DFT results

Compound & Space group & Theory & Result \\
\hline
tetragonal Zr2SiOS2 & #129 & PBE & rigidity modulus 88.6 GPa; tensile modulus 220 GPa \\
monoclinic CsLiCd3O4 & #8 & r2SCAN & high-frequency dielectric constant ε∞ (r2SCAN) 4.50 \\
VMoO5 & P4/n & r2SCAN+U & ΔE vs. competing phases 54 meV per atom \\
trigonal K2SnSb2Te6 & #162 & r2SCAN & calculated E_gap 0.00 eV \\